We ran DFT-r2SCAN on SrInGe (P4/nmm) and found that its density is 5.35 g/cm³, its energy above competing phases is 193 meV/atom, its cohesive energy is 3.10 eV/atom and its states at Fermi level is 0.62 per eV per atom.